First-principles data

low-density amorphous InGaZnO4 (5.53 g/cm³), O atom (bonded to 2 In and 2 Zn; 3.28 Å from the defect) at interstitial H (charge -1; as H on metal; nearest metals In at 1.9 Å, In at 2.3 Å, Ga at 3.2 Å, In at 3.2 Å and In at 3.3 Å)
functional: r²SCAN
remark: not checked against measurements; a learned potential made the glass; usually not the lowest form at this charge; without the cell's charged background, about 0.2 eV higher per unit of positive charge; with the core hole its sign may differ
initial-state oxygen 1s core-electron binding energy minus its mean value in the film without defects: -0.29 eV
O 1s BE shift (initial state only, same atom, defective minus pristine): -0.15 eV